DFT results

DD-RSH-CAM gives Gd on Al's site in zinc-blende AlAs in F-43m (remark: a charge may not be stable) a highest stable charge state of 2 e and a lowest stable charge state q of 0.00 e. r2SCAN with HSE06 band edges gives silver on the silicon site in α-Si$_{3}$N$_{4}$ (6c site, 4-fold coordinated by nitrogen, average site–N distance 1.74 Å) a highest stable charge state of 1 e and a lowest stable charge state q of -3 e. r2SCAN with HSE06 band edges gives carbon on the gallium site in CuAu-ordered Ga$_{0.5}$Al$_{0.5}$As in P$\bar{4}$m2, No. 115 (atomically ordered alloy) (remark: this method missed its lab check) a highest stable charge state of 1 e and a lowest stable charge state q of -1 e. DD-RSH-CAM gives magnesium on the aluminum site in ordered Sc$_{0.125}$Al$_{0.875}$N in Cm, No. 8 (ordered compound, not a random alloy, Wyckoff site 2a, 4 × N at d$_{avg}$ = 1.91 Å) (remark: a lower state may be missing; a charge may not be stable; the carriers may be the host's own; a further charge may be stable; this method missed its lab check) a highest stable charge state of 1 e. DD-RSH-CAM gives chromium on the aluminum site in wurtzite AlN (remark: this method missed its lab check) a highest stable charge state of 1 e and a lowest stable charge state q of -2 e. DD-RSH-CAM predicts that cobalt on the carbon site in 4H-SiC (lattice site of multiplicity 2 and Wyckoff letter a, bonded to 4 Si, bond lengths averaging 1.89 Å) (remark: a further charge may be stable; this method missed its lab check) has a highest stable charge state of 3 e and a lowest stable charge state q of -1 e. DD-RSH-CAM predicts that calcium on the indium site in zinc-blende InP in F$\bar{4}$3m, No. 216 (remark: this method missed its lab check) has a highest stable charge state of 0.00 e and a lowest stable charge state q of -1 e. hybrid DFT (HSE06) predicts that Y on Hf's site in monoclinic HfO2 in P21/c (remark: not checked against measurements) has a highest stable charge state of 1 e and a lowest stable charge state q of -1 e. hybrid DFT (HSE06) gives Ti on Hf's site in HfZrO4 in P21 (an ordered alloy) (remark: the carriers may be the host's own; a charge may not be stable; this method missed its lab check) a highest stable charge state of 2 e. hybrid DFT (HSE06) predicts that carbon on the strontium site in cubic SrTiO$_{3}$ in Pm$\bar{3}$m, No. 221 (remark: a further charge may be stable) has a highest stable charge state of 2 e and a lowest stable charge state q of 0.00 e. hybrid DFT (HSE06) predicts that a substitutional chlorine impurity in t-Te (remark: this method missed its lab check) has a highest stable charge state of 1 e and a lowest stable charge state q of -1 e. DD-RSH-CAM gives interstitial hydrogen in InSb-I (remark: this method missed its lab check) a highest stable charge state of 1 e and a lowest stable charge state q of 0.00 e. r2SCAN with HSE06 band edges gives interstitial silver in ZnInGaO$_{4}$ in R3m, No. 160 (remark: a lower state may be missing) a highest stable charge state of 3 e and a lowest stable charge state q of 0.00 e. r2SCAN with HSE06 band edges gives phosphorus on the selenium site in zinc-blende ZnSe (remark: a further charge may be stable; this method missed its lab check) a highest stable charge state of 0.00 e and a lowest stable charge state q of -1 e. hybrid DFT (HSE06) gives lanthanum on the tantalum site in LiNbO3-type LiTaO$_{3}$ (remark: a further charge may be stable) a highest stable charge state of 4 e and a lowest stable charge state q of -2 e. r2SCAN with HSE06 band edges predicts that a substitutional boron impurity in C in Fd$\bar{3}$m, No. 227 (remark: this method missed its lab check) has a highest stable charge state of 0.00 e and a lowest stable charge state q of -1 e. hybrid DFT (HSE06) predicts that Pt on Mo's site in 2H-MoS2 in P63/mmc has a highest stable charge state of 0.00 e. r2SCAN with HSE06 band edges predicts that lead on the zinc site in B4 ZnO (remark: a further charge may be stable) has a highest stable charge state of 2 e and a lowest stable charge state q of 0.00 e. hybrid DFT (HSE06) predicts that tantalum on the lanthanum site in A-La$_{2}$O$_{3}$ (remark: a further charge may be stable) has a highest stable charge state of 2 e and a lowest stable charge state q of -4 e. hybrid DFT (HSE06) gives interstitial P in zinc-blende GeSi in F-43m (remark: a lower state may be missing; this method missed its lab check) a highest stable charge state of 1 e and a lowest stable charge state q of -1 e. hybrid DFT (HSE06) gives yttrium on the germanium site in rhombohedral GeTe (remark: a further charge may be stable; this method missed its lab check) a highest stable charge state of 1 e and a lowest stable charge state q of 0.00 e. r2SCAN with HSE06 band edges gives gallium on the silicon site in hafnon (HfSiO$_{4}$) (remark: a further charge may be stable; this method missed its lab check) a highest stable charge state of 0.00 e. DD-RSH-CAM predicts that interstitial Na in Pb2ZrTiO6 in R3m (remark: a lower state may be missing; a further charge may be stable; this method missed its lab check) has a highest stable charge state of 1 e and a lowest stable charge state q of 0.00 e. DD-RSH-CAM gives iron on the magnesium site in MgAl$_{2}$O$_{4}$ spinel (remark: the carriers may be the host's own; a charge may not be stable; a further charge may be stable; this method missed its lab check) a highest stable charge state of 4 e.